Task: estimate the r2SCAN meta-GGA result for a Ga atom (bonded to 4 O; 2.93 Å from the defect) at an O vacancy holding two H (charge 0; as two H on metals; the missing O was bonded to 2 In and 1 Ga; nearest metals In at 2.0 Å, Ga at 2.0 Å, In at 2.9 Å, Ga at 3.6 Å and Ga at 3.9 Å) in InGaZnO4 in the amorphous state (remark: not checked against measurements; a learned potential made the glass; includes a lasting rearrangement of the glass; with the core hole its sign may differ).
Answer: initial-state Ga 1s binding-energy shift (relative to its element's mean in the defect-free film) -0.29 eV and initial-state Ga 1s binding-energy shift (relative to the same atom without the defect) 0.18 eV

Task: estimate the r2SCAN meta-GGA result for a Ga atom (bonded to 4 O; 3.54 Å from the defect) at an O vacancy (charge 0; the missing O was bonded to 2 In and 1 Ga; nearest metals In at 1.8 Å, In at 2.3 Å, Ga at 3.0 Å, Ga at 3.1 Å and Ga at 3.3 Å) in amorphous In-Ga-O with In:Ga = 1:1 (remark: not checked against measurements; a learned potential made the glass; with the core hole its sign may differ).
Answer: initial-state Ga 1s binding-energy shift (relative to its element's mean in the defect-free film) 0.08 eV and initial-state Ga 1s binding-energy shift (relative to the same atom without the defect) -0.07 eV